DFT results

| formula | space group | functional | remark | bulk modulus [GPa] |
|---|---|---|---|---|
| ordered Ta0.25Nb0.75As | C2 | PET-OMat-S (machine-learned potential) | - | 165 |
| AgFeI4 | I-4 | AM05 | not the ground state | 10 |
| Na2CdSiSeTe3 | Cm | PBEsol | - | 23 |
| C2TiW | R3m | PBEsol | - | 330 |
| PtS3TeTi | P3m1 | HSE06+D3(BJ) | - | 50 |
| ordered ZnS0.2Te0.8 | I-4 | PET-MAD-S 1.6 (machine-learned potential) | - | 51 |
| GeIrZr | P-62m | PBEsol | - | 211 |
| ordered CdTe0.75Se0.25 | P-43m | PBEsol | - | 44 |